Calculated properties

Zr on Ni's site in amorphous Ni55W45, mean over sites by r2SCAN (remark: not checked against measurements; a learned potential made the glass) -> energy of substitution with Zr and Ni chemical potentials taken from the bulk elements 0.52 eV
Si on C's site near the interface of Al2O3 on 4H-SiC(0001), 3.2 Å into the 4H-SiC from interface 2, the C face, (000-1), of 4H-SiC against Al2O3, at a site bonded to 4 Si by TASK (remark: one site in one model; a metastable level in HSE06; the same calculation in HSE06 missed its lab check) -> thermodynamic transition level ε(0/-1) relative to the 4H-SiC valence band maximum 2.32 eV, thermodynamic transition level ε(-1/-2) relative to the 4H-SiC valence band maximum 1.67 eV
Ge-I, carbon-indium pair (CGe–InGe), at the measured lattice, charge -1, atom: C with 3 Ge at 2.05 to 2.06 Å and 1 In at 2.27 Å, part of the defect by r2SCAN -> net Bader charge on C in the ground state -1.23 e
hexagonal GaN, lithium-magnesium pair (LiGa–MgGa), N↑ − N↓ equivalent to 1 μB at q = -2 and 0 μB at q = -3 by DD-r2SCAN (remark: the pair isn't bound at some charges; such barriers missed their lab check, and real ones can be far lower) -> classical barrier for electron capture at charge state -2 (configuration-coordinate diagram) 0.11 eV, Marcus-theory energy barrier to electron capture, initial charge -2 0.14 eV, E_b (Marcus), hole capture, q = -3 0.74 eV
O2 interstitial in amorphous In-Ga oxide with a cation ratio of In:Ga = 1:5, void-adjacent sites (mean), Fermi energy at the CB minimum, w.r.t. O2 gas by HSE06 (relaxed in HSE06) (remark: a learned potential made the glass; not checked against measurements, and a related check on crystals missed; without dispersion) -> defect formation energy, q = 0 1.06 eV, defect formation energy, q = -1 -0.03 eV, defect formation energy, q = -2 -0.77 eV
Al(CH3)2ClF adsorbate on D0₂₃-type ZrAl3(110), Al termination by rev-vdW-DF2 -> nearest surface Al distance from adsorbate Cl 2.39 Å, nearest surface Al distance from adsorbate F 1.85 Å, longest Al-C bond length in the adsorbate 1.96 Å, d_Al–Cl of the adsorbed species 2.31 Å, d_Al–F of the adsorbed species 1.82 Å
the first intermediate in the aqueous cleavage of the Si-O bond of Si(NH2)(OH)2-OSiH3 (a cluster model of silicon oxynitride) by H2F3⁻, 3 further explicit waters, etchant at 1 mol/L, associative path; at this point: adduct by B3LYP-D4/C-PCM -> Si–O distance to the leaving group 1.667 Å, Si–F bond distance (new bond) 1.715 Å, ∠(new bond, bond to LG) 92 °
gaseous Ti(NH2)3, name: triamidotitanium by binary-encounter-Bethe (BEB) theory on G0W0 levels//ωB97X-D3(BJ) (remark: not checked against measurements) -> σ_ion (total, electron impact, 50 eV) 12.5 Å², σ_ion (total, electron impact, 70 eV) 13.3 Å², σ_ion (total, electron impact, 100 eV) 13.0 Å², σ_ion (total, electron impact, 200 eV) 10.5 Å², σ_ion (total, electron impact, 500 eV) 6.25 Å², σ_ion (total, electron impact, 1000 eV) 3.81 Å²
amorphous oxide with a metal composition of In:Ga:Zn = 1:1:4, O atom (bonded to 1 In, 1 Ga and 1 Zn; 3.64 Å from the defect) at interstitial H (charge +1; as a hydroxyl; nearest metals Zn at 2.4 Å, In at 2.5 Å, Zn at 2.5 Å, In at 2.6 Å and Zn at 2.7 Å) by r2SCAN (remark: such values missed their lab check; a learned potential made the glass; includes a lasting rearrangement of the glass) -> ¹⁷O QCC (C_Q) 2.46 MHz, quadrupole asymmetry parameter η 0.06
interstitial C atom in the vicinity of the a-Al2O3/a-InGaZn4O7 interface, 1.3 Å into the amorphous Al2O3 from interface 2, bonded to 2 O + 1 Zn at charge +2, bonded to 1 Al + 1 In + 2 O at charge 0 by HSE06 (remark: one site in one model; one charge is only metastable; includes a wider rearrangement of the stack; not converged with the cell's size; this method missed its lab check) -> vertical charge transition level above the VBM of amorphous InGaZn4O7 (charge 0 → +1) 1.20 eV, reorganisation energy released in charge state +1 after vertical charge transition from 0 1.30 eV, configuration coordinate displacement ΔQ for the +1/0 transition 3.7 amu^½ Å
adsorbate-free RuO2(110), ordered monolayer of the sulfonic acid C6H6O3S (R-SO3H → RSO3* + H*, R = phenyl, H* on a surface anion), 2-molecule cell, 5.1 molecules/nm² by optB88-vdW on rev-vdW-DF2 geometries (remark: this kind of calculation missed its lab check; r2SCAN+rVV10's magnetism here may be an artefact; such changes were mostly too negative; noisy by about 0.05 eV; not every molecule is bonded to the surface; without spin, though the layer may be magnetic) -> work-function modification Δϕ due to the coating 0.72 eV
TiF4 adsorbed on Al-terminated γ-TiAl(110) precovered with 8.8 CH3 per nm², surface cell area 1.37 nm² by r2SCAN+rVV10//rev-vdW-DF2 (remark: the same calculation in rev-vdW-DF2 missed its lab check on clean surfaces; the surface itself rearranges; the layer rearranges into a higher form than its reference, and a lower one may exist; the layer has a lower arrangement that the search missed; the search may have missed a lower arrangement of the layer; may include a further rebuilding of the surface; the layer is metastable; the slab's lower magnetic state isn't used) -> binding energy to the surface (negative if bound) -2.44 eV, change in E_ads with respect to the pristine surface (positive = less strongly bound) 0.46 eV
aqueous reaction of HF with ZrF3-NH2 (a model cluster for the oxidised surface of zirconium nitride) that breaks the Zr–N bond, pathway with the entering group first bound to the metal, at 1 M etchant with 3 more explicit waters by ωB97M-V/C-PCM//B3LYP-D4 (remark: this method missed its lab check; the metal has fewer neighbors than in many solids, so may react far more easily than its film; the metal may hold too few waters; ωB97M-V's barriers on metals are below measured ones) -> Gibbs free energy barrier at 25 °C (largest rise from the reactants or any preceding minimum) 46.0 kJ mol⁻¹, log10 of the per-bond transition state theory rate in s⁻¹ at 25 °C in 1 M etchant 4.7
the gas-phase ligand exchange Ta(CH3O)5 + AlCl3 → Ta(CH3O)4Cl + Al(CH3O)Cl2 by PBE0-D3(BJ)//ωB97X-D3(BJ) (remark: not checked against measurements) -> Δ_rH(298 K) -16.9 kJ mol⁻¹
solid Os(C9H12)(acac)2 (C9H12 has SMILES C1=CC2CC=CC(C1)C2), hypothetical molecular crystal isostructural with its ruthenium counterpart, space group P-1, 2 formula units per primitive cell by r2SCAN+rVV10//rev-vdW-DF2 (remark: the same calculation in rev-vdW-DF2 missed its lab check on differences between like compounds; melting and decomposition are ignored) -> common logarithm of the equilibrium vapor pressure in Pa at 25 °C -6.2, common logarithm of the equilibrium vapor pressure in Pa at 125 °C -0.2, common logarithm of the equilibrium vapor pressure in Pa at 175 °C 1.8, common logarithm of the equilibrium vapor pressure in Pa at 225 °C 3.4, equilibrium sublimation temperature at p = 1 Torr 458 K
bilayer of WSiGeN4 (N-Si-N-W-N-Ge-N from the bottom) with its upper layer shifted 1/6 of the cell's long diagonal from AbBcBbA AcCbCcA stacking, sites lettered from the bottom, anions in capitals, AbBcBbA BaAcAaB is at 1/3 by r2SCAN+rVV10 (remark: not checked against measurements) -> relative energy with respect to AbBcBbA BaAcAaB stacking 60.11 meV per unit cell, interlayer spacing d (between the facing atomic planes) 3.173 Å, change in electrostatic potential from the bottom vacuum to the top vacuum -1007.4 mV
alpha-Al2O3 [R-3c], gallium-oxygen pair (Ga_Al–O_i), most favourable atomic arrangement for each defect charge by DD-r2SCAN (remark: not checked against measurements) -> relaxation volume ΔV_rel of the 0 charge state 10.3 Å^3, formation energy sensitivity to equibiaxial tensile strain in the (001) plane for the defect with charge 0, ∂E_form/∂ε -330 meV/%, lowest slope of formation energy vs. tensile strain among defect orientations, uniaxial stress along [100], charge 0 -152 meV/%, dE_f/dε for uniaxial stress ∥ [100] (ε > 0 in tension, q = 0, max. over orientations) -73 meV/%
amorphous In-Zn mixed oxide with a molar In-to-Zn ratio of 1:1, O atom (bonded to 3 In and 1 Zn; 2.14 Å from the defect) at an O vacancy with one H 3.4 Å away (charge -1; as H on metal; the missing O was bonded to 3 In and 1 Zn; the metals nearest to the vacant site are Zn at 1.6 Å, In at 1.9 Å, In at 1.9 Å, In at 2.8 Å and In at 3.4 Å) by HSE06 on r2SCAN geometries (remark: such values missed their lab check; a learned potential made the glass; it may ionize in a larger cell; metals trap two of the electrons, and in HSE06 such forms are almost never as stable as charge +1) -> ¹⁷O QCC (C_Q) 3.47 MHz
near-surface outward diffusion of atomic H in the Si-terminated PtSi(011) slab, cell axes with b < a < c, weakest-bound atom of 10.1 H/nm² adsorbed (8 per cell), the other adatoms kept on the surface, from the most stable site 2.37–4.73 Å below the surface to the most stable site within the top 2.37 Å by RPBE on rescaled rev-vdW-DF2 geometries (remark: not checked against measurements) -> ZPE-uncorrected overall barrier 0.25 eV
orthorhombic PbZrO₃, substitutional Er on the Pb site, on the 4h site with 8 O neighbours at a mean 2.73 Å by HSE06 (remark: this method missed its lab check) -> minimum stable charge q_min -1 e
Si(111) capped by a monolayer of H, one on each topmost Si, etch step (*Si)2SiI2 + I(g) → (*Si)SiI3 + *Si• (I• breaking the Si-Si back bond; once the site has reacted with 1 HI), 1.15 nm² surface cell by HSE06-D3(BJ)//r2SCAN+rVV10 with a CCSD(T) cluster correction (remark: not checked against measurements; without the halogen atom's spin-orbit coupling) -> energy of adsorption before the reaction step (negative if bound) -0.46 eV
unsupported (010) thin film of brookite-phase TiO2 with 6 cation layers, orientation given for a 9.2 × 5.4 × 5.1 Å bulk cell, each surface carrying 2 adsorbed HF per 47 Å² by r2SCAN on r2SCAN+rVV10 geometries (remark: not checked against measurements; sensitive to the arrangement of H) -> absolute vacuum-level difference between the two surfaces 0.39 eV
amorphous oxide with a metal composition of In:Ga:Zn = 3:2:1, O atom (bonded to 3 In; 1.90 Å from the defect) at interstitial H (charge +1; as a hydroxyl; nearest metals Ga at 2.4 Å, In at 2.5 Å, In at 2.8 Å, In at 2.9 Å and In at 3.0 Å) by HSE06 on r2SCAN geometries (remark: such values missed their lab check; a learned potential made the glass) -> ¹⁷O QCC (C_Q) 3.86 MHz
cluster of 2 Rh atoms on a single layer of 1T-PtSe2, lowest total energy among the structures sampled, no cluster-surface reaction by HSE06+D3(BJ)//r2SCAN+rVV10 (remark: the same calculation in r2SCAN+rVV10 missed its lab check; rests on an intact structure that is metastable against reacting with the surface) -> E_b = [n E_adatom/slab − E_cluster/slab − (n − 1) E_slab]/n 0.27 eV
amorphous In-Zn mixed oxide with a molar In-to-Zn ratio of 5:1, In atom (bonded to 5 O; 3.30 Å from the defect) at an O vacancy (charge +2; the missing O was bonded to 2 In and 1 Zn; nearest metals Zn at 2.3 Å, In at 2.5 Å, In at 2.9 Å, Zn at 3.2 Å and In at 3.2 Å) by HSE06 on r2SCAN geometries (remark: such values missed their lab check, which had only other elements; a learned potential made the glass) -> ¹¹⁵In quadrupolar coupling constant C_Q 134 MHz
(-111)-oriented monoclinic HfO2 after surface hydroxylation (2.3 × 10¹⁴ terminal and 2.3 × 10¹⁴ bridging OH groups/cm²), surface O atom (bonded to 2 Hf, and to Zr of the adsorbate; 0.6 Å below the adsorbate-free surface's top heavy atom) beside the adsorbed product of the step O-H* + O-Zr(OH)3* → (O)2Zr(OH)2* + H2O (earlier: ZrCl4 binds at O-H and loses Cl as HCl, then H2O replaces the grafted group's Cl with OH, releasing HCl (three times)), coverage 0.76 × 10¹⁴ cm⁻² by r2SCAN+rVV10 (remark: the product may have lower forms) -> shortest O-Hf bond distance 2.07 Å, largest bonded O–Hf distance 2.25 Å, O–Zr bond length to the adsorbate 1.95 Å
amorphous HfO2 film on amorphous InGa3Zn2O8, In atom (bonded to 6 O at 2.01 to 2.42 Å; 2.7 Å from the defect's centre; 2.6 Å into the amorphous InGa3Zn2O8 from the interface) at an O vacancy with added N (charge +5; 0.3 Å into the amorphous InGa3Zn2O8 from the interface) in a stack by r2SCAN ΔSCF on HSE06 geometries (remark: atoms' shifts narrowly missed their lab check; one small model of the interface; includes a wider rearrangement of the stack; atoms move off their sites) -> In 3d core-electron binding energy shift (ΔCEBE), zeroed at the interior average of the amorphous InGa3Zn2O8 film without the defect 0.93 eV
wurtzite ZnO [P63mc], N on O's site next to S on O's site, charge 0, spin 1/2, about Cs symmetry, nucleus: S with 4 Zn at 2.25 to 2.29 Å, part of the defect, 3.15 Å from the atom with the most spin by HSE06 (remark: the isotropic part lacks core polarization) -> smallest-magnitude principal value of the ³³S hyperfine tensor 8.17 MHz, ³³S HFC tensor principal component (intermediate in magnitude) 8.28 MHz, ³³S HFC tensor principal component (largest in magnitude) 44.8 MHz
TaSi2 [P6_222], C trapped at a vacancy of Si, C coordination: 5 Si + 5 Ta, vacancy E_f included, reference states: C (diamond) and pure Si by RPBE on rescaled r2SCAN geometries (remark: not checked against measurements) -> heat of solution without zero-point correction 3.27 eV
zinc-blende GaAs [F-43m], Be on Ga's site next to a vacancy of As, net spin 1 μB at charge +1 and 0 μB at charge 0, in a metastable form at charge +1 and 0 by HSE06 (remark: one charge is never the lowest (negative U); such energies were too low in their lab check) -> vertical photoluminescence energy for electron capture at charge +1 0.50 eV, vertical optical transition energy for hole ionization at q = +1 0.85 eV
pristine Ir(111) slab, band of the twist of SiH2 bonded to three Ir (one mode per cell) at the reacting site before the step SiH3* → SiH2* + H* (earlier: SiH4 dissociates at its bond to H), cell area 1.0 nm² by rev-vdW-DF2 (remark: such values missed their lab check in r2SCAN+rVV10; one H had left the Si atom beforehand, which the equation doesn't show) -> harmonic vibrational frequency 469 cm-1
Ru2Al3 [I4/mmm], free-standing 0.66 nm thick (101) film, 11 atomic planes, both surfaces truncated at the Al plane 0.58 Å above the next Al plane by PBEsol on rescaled r2SCAN geometries -> DOS at E_F 0.333 states/(eV atom)